amorphous carbon-doped silicon oxide (SiCOH) with a methyl/Si molar ratio of two thirds (represented by Si<sub>27</sub>C<sub>18</sub>O<sub>45</sub>H<sub>54</sub>), reaction Si-CH3 + CH3OH → Si-OCH3 + CH4 of one molecule with one Si-CH3 bond, reactant complex at a single typical site: bond length 1.83 Å, Si under attack with 3 O and 1 C neighbors, departing C with 3 H and 1 Si neighbors at 109°, 111° and 112° to the bond by r²SCAN+rVV10 (remark: the glass is a bond-switching model) -> atoms-in-molecules (AIM) charge on the Si undergoing attack 3.16 e, net atomic charge of the leaving C from Bader analysis -0.79 e, Bader charge on the O atom of the molecule -1.20 e, Bader charge of the transferred hydrogen 0.63 e